Sc3RuAg2 (No. 123) (uniaxially strained by +2% along [001]) was studied in r²SCAN, where its lattice parameter a equals 3.267 Å, its lattice constant c equals 10.57 Å, its calculated density equals 6.647 g/cc, its mean nearest-neighbour (NN) spacing equals 2.867 Å, its minimum distance from Ag to its nearest neighbors equals 2.964 Å and its d_max from Ag to its first coordination shell equals 3.714 Å. Within r²SCAN, Al4PN3 (No. 221) is found to have a calculated density of 3.621 g/cc, a mean nearest-neighbour (NN) spacing of 2.181 Å, a lattice parameter a of 4.362 Å, a mean N–neighbor distance (6 nearest neighbors) of 2.181 Å and a mean P–neighbor distance (6 nearest neighbors) of 2.181 Å.